DFT results

formula & space group & system & theory & remark & result & measured \\
\hline
tetragonal Hf$_{3}$CN$_{2}$ & I4/mmm, no. 139 & - & BEEF-vdW & - & volume per atom 12.0 Å³/atom & - \\
monoclinic Cd$_{3}$ZnSe$_{3}$Te & Cm, no. 8 & [100] axis strained uniaxially by +1.5% & Stillinger-Weber (force field) & - & lowest ω$_{opt}$(Γ) (< 0 if imaginary) 65.34 cm⁻¹ & - \\
rhombohedral Ba$_{2}$CuAu & R3m, no. 160 & - & DFT (LDA) & - & density of states within about 0.2 eV of the Fermi energy 0.645 states/eV per atom; mean magnitude of the group velocity on the Fermi surface 3.729 10⁵ m/s & - \\
KAgCl2 & P-4m2 & - & DFT-PBEsol & - & volume per atom 26.0 Å³/atom & - \\
tetragonal NaLiCuPS$_{4}$ & I$\bar{4}$, no. 82 & under biaxial strain of -0.8% in the (001) plane & DFT-r2SCAN & without LO-TO splitting & highest Γ-point phonon frequency 523 cm⁻¹ & - \\
stannite-type Cu2HgSnTe4 & - & +0.75% biaxial strain in the (001) plane & DFT-r2SCAN & - & unit-cell parameter a 6.305 Å; c-axis lattice parameter 12.26 Å; mass per unit volume 6.522 g/cm³; average nearest-neighbor distance 2.650 Å; min. Sn–1NN distance 2.813 Å; first-shell Sn bond distance (max.) 2.813 Å & unstrained Cu2HgSnTe4 (tetragonal, I-42m): a = 6.162 Å, density 6.81 g/cm³ (calculated from lattice parameters, X-ray diffraction) \\
tetragonal Rh$_{4}$Ni & I4/m, no. 87 & pressure: 10 GPa & DFT (LDA) & - & density of states within about 0.2 eV of the Fermi energy 1.367 states/eV per atom & - \\
rhombohedral Mg$_{2}$Cd$_{3}$S$_{5}$ & R$\bar{3}$m, no. 166 & - & DFT-PBEsol & - & volume per atom 18.8 Å³/atom & - \\
monoclinic InGaAlVAs$_{4}$ & Pm, no. 6 & ε = +2.4% along [100], all other strain components zero & DFT-r2SCAN & without LO-TO splitting & highest Γ-point phonon frequency 339 cm⁻¹ & - \\
Mg2Hg3Zn3Se8 & P3m1 & - & MS0 & - & calculated minimum direct band gap 0.234 eV & - \\
Sc3ZrO & Pm-3m & - & DFT-HSE06 & - & calculated VBM–CBM gap 0.00 eV & - \\
orthorhombic Au$_{3}$Zn & Cmmm, no. 65 & - & r²SCAN+D3(BJ)-ATM+SOC & doubtful: it relaxed to a cell whose proportions differ from the given one's by over 8% & density of states within about 0.2 eV of the Fermi energy 0.292 states/eV per atom; mean magnitude of the group velocity on the Fermi surface 9.470 10⁵ m/s & - \\
rhombohedral TaSe$_{2}$ & R$\bar{3}$m, no. 166 & under biaxial strain of +1% in the (0001) plane & HISS & - & density of states within about 0.2 eV of the Fermi energy 0.462 states/eV per atom; mean magnitude of the group velocity on the Fermi surface 5.959 10⁵ m/s & - \\
hexagonal NbZrCGe & P$\bar{6}$m2, no. 187 & - & DFT-r2SCAN & - & density of states within about 0.2 eV of the Fermi energy 0.532 states/eV per atom & - \\
rhombohedral CdSrICl$_{3}$ & R3m, no. 160 & - & optB88-vdW & - & directional harmonic mean hole mass ⟨1/m$_{h}$*⟩⁻¹ 0.908 mₑ; Hill shear modulus 6.98 GPa; E$_{Hill}$ 18.87 GPa; elastic stiffness coefficient c$_{11}$ 37.92 GPa; elastic stiffness coefficient c$_{12}$ 22.52 GPa & - \\
MgCd2ZnSO3 & Pm & - & DFT-PBEsol & - & directional harmonic mean hole mass ⟨1/m$_{h}$*⟩⁻¹ 0.354 mₑ; Hill shear modulus 24.38 GPa; E$_{Hill}$ 67.54 GPa; highest Γ-point phonon frequency of the simulation cell 519.0 cm⁻¹; ΔH$_{mix}$ relative to MgCd$_{2}$ZnO$_{4}$ (Pm) and MgCd$_{2}$ZnS$_{4}$ (Pm) -8.682 meV per atom; Poisson's ratio ν$_{H}$ in the Hill approximation 0.385 & - \\
KNaTl2Br4 & P2/m & - & mBEEF & - & electron effective mass 0.76 mₑ & - \\
monoclinic In$_{5}$Cl$_{2}$Br$_{3}$ & C2/m, no. 12 & - & BEEF-vdW & doubtful & directional harmonic mean hole mass ⟨1/m$_{h}$*⟩⁻¹ 0.413 mₑ & - \\
tetragonal AgInSiTe$_{4}$ & I$\bar{4}$, no. 82 & - & DFT-HSE06 & - & calculated minimum direct band gap 1.874 eV & - \\
tetragonal Ag$_{2}$ZnPbTe$_{4}$ & I$\bar{4}$, no. 82 & - & DFT (LDA) & - & density of states within about 0.2 eV of the Fermi energy 0.162 states/eV per atom; Hill shear modulus 14.83 GPa; E$_{Hill}$ 40.43 GPa; elastic stiffness coefficient c$_{11}$ 61.89 GPa; elastic stiffness coefficient c$_{12}$ 44.44 GPa; elastic stiffness coefficient c$_{13}$ 42.74 GPa & - \\
Zr3PbO8 & P-43m & - & DFT-PBEsol & without LO-TO splitting & highest Γ-point phonon frequency 654 cm⁻¹ & - \\
AlSe & P63/mmc & - & DFT (LDA) & - & volume per atom 23.1 Å³/atom & - \\
tetragonal CoNiZn$_{2}$ & P4/mmm, no. 123 & - & DFT-HSE06 & - & density of states within about 0.2 eV of the Fermi energy 0.299 states/eV per atom; mean magnitude of the group velocity on the Fermi surface 5.940 10⁵ m/s & - \\
tetragonal Mg$_{2}$CuGaSe$_{4}$ & I$\bar{4}$2m, no. 121 & - & DFT-HSE06 & - & calculated minimum direct band gap 2.227 eV & - \\